Simulation summary

[HSE06 ΔSCF on r²SCAN+rVV10 geometries] a-Ta2O5 with OH coverage of 4.7 nm⁻², surface O atom (bonded to Ta, and to Al of the adsorbate; 1.2 Å below the adsorbate-free surface's top heavy atom) beside the adsorbed product of the step O-H* + AlEt3 → O-AlEt2* + C2H6, θ = 0.79 nm⁻² (remark: its lab check passed, but had no case like this; one small patch, and a learned potential made the glass; the surface is metastable, as it has a lower form; the product may have lower forms): O 1s core-level binding energy (CLBE, from the surface's pre-adsorption vacuum level, aligned to one measured peak) = 534.62 eV, O 1s chemical shift referenced to the substrate's own O 1s line = -0.70 eV
[PW6B95-D3(BJ)//ωB97X-D3(BJ)] gas-phase ligand exchange Ta((CH3)3CN)(N(CH3)2)3 + BH3 → TaH((CH3)3CN)(N(CH3)2)2 + BH2N(CH3)2 (remark: not checked against measurements): relative enthalpy ΔH of the singlet TS in step 2 of 2 at 298 K (separated reactants as zero) = -89.7 kJ/mol
[HSE06] alpha-quartz SiO2 (space group P3221), Ge on Si's site next to Mg on Si's site, charge -1, spin 1/2, about C1 symmetry, nucleus: Si with 4 O at 1.61 to 1.63 Å, 3.76 Å from the atom with the most spin (remark: HSE06, which gave the structure, may spread the hole too far; the isotropic part lacks core polarization): isotropic HFCC of ²⁹Si = 18.4 MHz, silicon-29 dipolar hyperfine coupling constant (A∥ − A_iso)/2 = -1.52 MHz
[DD-r²SCAN] sapphire (Al2O3), fluorine–yttrium defect pair (FO–YAl), lowest-energy structure taken separately for each charge (remark: not checked against measurements): lowest eigenvalue of the elastic dipole tensor in charge state +1, with the Fermi level at the VBM (positive for lattice expansion) = 20.2 eV, median eigenvalue of P_ij for q = +1 and E_F = E_v (positive = lattice expansion) = 24.7 eV, largest principal value of the elastic dipole tensor in charge state +1 with the Fermi level at the VBM (positive for lattice expansion) = 27.2 eV
[HSE06-D3(BJ) on r²SCAN+rVV10 geometries] a bilayer of ZrSSe (S-Zr-Se from the bottom) on SnS2 in AbC BaC stacking, sites lettered from the bottom, anions in capitals, strained to a common lattice (remark: not checked against measurements): Δφ (electrostatic potential in vacuum, above minus below) = -32.2 mV
[PBEsol ΔSCF on r²SCAN+rVV10 geometries] adsorbate-free Ir (111) facet, C atom (bonded to 3 H and C) of intact adsorbed HNEtMe, θ = 0.98 nm⁻² (remark: its lab check passed, but had no case like this): C 1s core-level binding energy relative to E_F (calibrated against one experimental peak) = 284.38 eV
[RPBE//rev-vdW-DF2] surface reaction MoF6* + SiI3* → MoF5* + SiFI3* on the Si-terminated (10-11) surface of hexagonal MoSi2 (remark: this method puts whole depositions too far uphill; the surface itself rearranges; an adsorbate has partly split): reaction energy E_rxn, non-interacting separate adsorbates = -0.14 eV
[HSE06] monoclinic ZrO2, magnesium–niobium defect pair (MgZr–NbZr), lowest-energy structure taken separately for each charge (remark: the supercell may bias an open shell's anisotropy; not checked against measurements): lowest eigenvalue of the elastic dipole tensor in charge state -2, with the Fermi level at the VBM (positive for lattice expansion) = -6.3 eV, median eigenvalue of P_ij for q = -2 and E_F = E_v (positive = lattice expansion) = -5.6 eV, largest principal value of the elastic dipole tensor in charge state -2 with the Fermi level at the VBM (positive for lattice expansion) = 3.0 eV
[r²SCAN molecular dynamics] O/W(110) at a coverage of 4.7 atoms/nm², recoil ejection of WO from the surface, WO kicked as a unit along the outward surface normal, shared ligands included, 10 W-W, 1 W-O and 2 O-W surface bonds, W 1.15 Å below the topmost atom, 0.85 nm² supercell, T = 0 K, one 16.07 eV recoil trajectory, fragment taken as the kicked atoms with whatever ligands clung to them, less any lost: magnetic moment within the departing fragment's atomic spheres at 14.51 fs = 0.00 μB, magnetic moment within the departing fragment's atomic spheres at 29.15 fs = 0.00 μB, magnetic moment within the departing fragment's atomic spheres at 44.85 fs = 1.31 μB, magnetic moment within the departing fragment's atomic spheres at 62.08 fs = 2.72 μB, magnetic moment within the departing fragment's atomic spheres at 80.08 fs = 2.99 μB, magnetic moment within the departing fragment's atomic spheres at 104.08 fs = 3.02 μB
[HSE06] ordered Hf0.5Zr0.5O2 (space group Pc, no. 7), fluorine–tantalum defect pair (FO–TaHf), polar orthorhombic phase, Hf and Zr in alternate (001) planes, charge -1, spin 1/2, on the O site with 2 Hf and 2 Zr at a mean 2.19 Å, about C1 symmetry, nucleus: Zr with 7 O at 2.04 to 2.31 Å, 3.17 Å from the atom with the most spin (remark: this charge is never the stable one): local spin population from Voronoi analysis = 0.094 electrons, local s-channel spin population (PAW-sphere projection) = 0.005 electrons, site-projected net spin of p character (PAW sphere) = 0.001 electrons, d-projected spin magnetization within the atom's PAW sphere = 0.060 electrons, f-projected spin magnetization within the atom's PAW sphere = 0.001 electrons
[r²SCAN+rVV10] initially adsorbate-free Si(111)-(2×2) with adatoms and rest atoms, bearing 7.8 adsorbed HBr per nm², 1.53 nm^2 surface supercell (remark: a rebuilt layer, which a real surface needn't reach; this method missed its lab check on level shifts): vacuum-referenced VBM of the slab's upper half = -5.75 eV, lowest empty level of the top half of the slab, measured from vacuum = -4.39 eV
[BEEF-vdW on rev-vdW-DF2 geometries] adsorbate-free NiAl(110), ordered monolayer of the carboxylic acid C13H26O2 (R-COOH → RCOO* + ½ H2, R = dodecyl), 3.46 molecules/nm², 2 per cell (remark: not checked against measurements): average reaction energy per adsorbate (uncoated surface and gas as reference, negative = favourable) = -2.18 eV, work function of the surface without the monolayer = 4.89 eV
[PBEsol on HSE06 geometries] wurtzite GaN (space group P63mc), Cd on Ga's site, charge 0, spin 1/2, about Cs symmetry, nucleus: Cd with 4 N at 2.14 to 2.26 Å, part of the defect, 2.26 Å from the atom with the most spin: local spin population from Voronoi analysis = 0.033 electrons
[RPBE//rev-vdW-DF2] Si3H8 adsorbed on Si-terminated Mo3Si(110) precovered with 7.4 Br per nm², cell cross-section 1.35 nm^2 (remark: the same calculation in rev-vdW-DF2 missed its lab check on clean surfaces; it may split as it lands): ΔE_ads (negative for stable adsorption) = 0.24 eV
[CCSD(T)//ωB97X-D3(BJ)] the gas-phase dissociative ionization e⁻ + CuCl(PF3) → Cu(PF3)⁺ + Cl + 2 e⁻ (remark: not checked against measurements): reaction threshold energy from thermochemistry at 0 K = 11.50 eV
[r²SCAN+rVV10] Li-B codoped zincblende ZnO with 8.33% and 8.33% of the cations replaced, respectively, fully relaxed, single Zn40Li4B4O48 SQS (remark: not checked against measurements): a lattice parameter = 4.451 Å